MgZn5S3Se3 (P3m1); PBEsol+D3; heat of formation: -0.80 eV/atom